r2SCAN + T-matrix gives In on Si's site in 3C-SiC (space group F-43m) (charge -1) (remark: not checked against measurements; the defect's scattering is probably a little low; a weak resonance can come from the cell's size) a resonance frequency for phonon scattering of 4.4 THz.

HSE06 on r2SCAN geometries predicts that an In atom (neighbours O at 2.08, 2.12, 2.13, 2.24 and 2.25 Å; nearest metal Ga at 3.19 Å; 2.34 Å from the defect) at an O vacancy (charge +2; the missing O was bonded to 2 In and 1 Ga; nearest metals In at 2.3 Å, In at 2.3 Å, Ga at 2.4 Å, Zn at 2.6 Å and Zn at 3.4 Å) in amorphous In-Ga-Zn oxide (In:Ga:Zn = 4:2:3) (remark: such values missed their lab check, which had only other elements; a learned potential made the glass) has a C_Q (e²qQ/h) of ¹¹⁵In of -239 MHz and an electric field gradient asymmetry parameter of 0.80.

r2SCAN on r2SCAN+rVV10 geometries gives the reaction Si-O + HF → Si-F + H-O of one molecule with one Si-O bond in amorphous SiOC (9 at.% C, no H, modeled as Si42C10O64) (attack at Si bearing 3 O and 1 C, leaving O attached to 2 Si with a bond angle of 125°, at one 1.68 Å bond selected for a low-energy product) (remark: barely checked against measurements; the glass is a bond-switching model; probably about 0.2 eV too low, to judge by coupled cluster on molecules) a transition-state energy relative to the gas-phase molecule and pristine glass of 0.15 eV and an energy barrier relative to the most stable pre-reaction complex at the bond of 0.46 eV.

hybrid DFT (HSE06) gives C incorporated on the O sublattice next to Al incorporated on the Zr sublattice (C_O–Al_Zr) in HfZrO4 (space group Pc, No. 7) (atomically ordered alloy, global-minimum geometry for each charge state q) (remark: the pair may not be bound; the supercell may bias an open shell's anisotropy; its two charges lie on unlike sites or axes; not checked against measurements) a CTL (0/-3) referenced to the valence band edge, cell volume changed hydrostatically by -1.5% of 3.671 eV, a CTL (0/-3) referenced to the valence band edge, cell volume changed hydrostatically by +1.5% of 3.625 eV, a CTL (0/-3) referenced to the valence band edge, -2% in-plane biaxial strain on (001) of 3.690 eV, a CTL (0/-3) referenced to the valence band edge, +2% in-plane biaxial strain on (001) of 3.590 eV, a (0/-3) charge transition level above the VBM at -1% strain under uniaxial stress along [100] of 3.640 eV and a (0/-3) charge transition level above the VBM at +1% strain under uniaxial stress along [100] of 3.647 eV.

r2SCAN ΔSCF on r2SCAN+rVV10 geometries gives a C atom (in C2H6Al; bonded to 3 H and Al, and to Zn of the surface) of reacted AlMe3 (split into C2H6Al (on O and Zn) and CH3 (on In)) on bare a-InGaZnO4 surface (surface coverage 0.86 nm⁻²) (remark: not checked against measurements; one small patch, and a learned potential made the glass; other products may be lower) a C 1s CLS (reference: C bonded to 3 H and Al in TMAl gas) of 0.60 eV, an initial-state C 1s binding-energy shift vs. C bound to 3 H and Al in gas-phase trimethylaluminum of 2.07 eV and a final-state (screening) part of the C 1s shift (relative to C bonded to 3 H and Al in gaseous AlMe3) of -1.47 eV.

rev-vdW-DF2 predicts that a van der Waals stack of 3 MoS2 monolayers in an AbA–CaC–AbA arrangement (stacking written from the bottom layer up, anion sites capitalized, field D/ε0 applied normal to the layers, positive toward the top, no relaxation in the field) (remark: not checked against measurements) has an α_zz/ε_0 (out-of-plane electronic polarizability per area, from the slope of potential step vs. field) of 15.69 Å.

DFT (LDA) gives anatase TiO2 with 1 Bi for Ti and 1 interstitial H in 8 formula units (lowest arrangement found, stress-free, space group P1, the ideal anatase cell's axes a ≤ b) (remark: not checked against measurements) a lattice constant a of 3.714 Å, a b of 3.717 Å, a c of 10.290 Å, a V_cell/Z of 35.51 Å^3 and a max. cell-angle deviation from 90° of 1.4 degrees.

PBEsol ΔSCF on r2SCAN+rVV10 geometries predicts that an Al atom (in AlCl; bonded to Cl, and to 4 Mo of the surface) of reacted AlCl3 (split into AlCl (on Mo) and 2 × Cl (on Mo)) on bare Mo(110) (coverage 0.89 per nm²) (remark: its lab check passed, but had no case like this; its calibration, in a metal, may not carry over; other products may be lower) has a BE(Al 2p3/2) relative to the Fermi edge with single-line experimental calibration of 72.59 eV.